According to HSEsol, Ga2Ca2O5 [Ima2, No. 46] (+2.4% [010] uniaxial strain, lateral dimensions fixed) has an onset of strong absorption (10 per μm) of 5.307 eV, a reflectance at 589 nm of 9.067 %, a refractive index at 589 nm of 1.862, an extinction coefficient at 589 nm of 0.000, a refractive index at 193 nm of 2.162 and an extinction coefficient at 193 nm of 0.295.
According to r2SCANh, Na3LaTe3 [R-3, No. 148] has an onset of strong absorption (10 per μm) of 3.476 eV, a reflectance at 589 nm of 17.08 %, a refractive index at 589 nm of 2.409, an extinction coefficient at 589 nm of 0.000, a refractive index at 193 nm of 1.804 and an extinction coefficient at 193 nm of 1.872.